We ran HSE03 on LaCuSi3 in Fmm2 and found that its volume is 17.8 Å³/atom.
When MgCdZn3Se5 in R3m is calculated with PBEsol, the volume is 24.2 Å³/atom.
When InAl4P5 in I-4 is calculated with PBEsol, the volume is 21.3 Å³/atom.
We ran LDA on COS in R3m (at 3 gigapascals) and found that its volume is 15.4 Å³/atom.